Simulation summary

Calculations on CaHfO₆Sc₂ in No. 123 with DFT (PBEsol) yield a heat of formation of -2.91 eV atom⁻¹.

Calculations on GaTaO4 in I41/amd with r2SCAN meta-GGA (remark: without LO-TO splitting) yield a highest phonon wavenumber at q = 0 (without LO–TO splitting) of 948 cm-1.

Calculations on HfSe₅Te₃W₃ in No. 6 with PBE+D3(BJ) yield a mean distance between the hafnium site and the 6 closest atoms of 2.646 angstrom.

With DFT (PBEsol), we obtain for O₈Si₃Ti in No. 5 a mean distance between the titanium site and the 4 closest atoms of 1.799 angstrom.